Calculated properties

We ran r²SCAN+rVV10 on tetragonal P42/nmc HfO2 with Al and W substituting 6.25% and 3.12% of the cations, respectively (fully relaxed Hf29Al2WO64 supercell, one special quasi-random structure) (remark: the tetragonal cell is distorted, and is tetragonal only on average) and found that its effective CN of O is 3.1 and its mean bond length around O is 2.088 Å.

When the gas-phase protolysis Pt(MeCp)(CH3)2F + HF → Pt(MeCp)(CH3)F2 + CH4 is calculated with PBE0-D3(BJ)//ωB97X-D3(BJ) (remark: the same calculation in ωB97M-V missed its lab check on transition metals' reaction enthalpies), the ΔH of reaction at 298 K is 24.5 kJ mol⁻¹.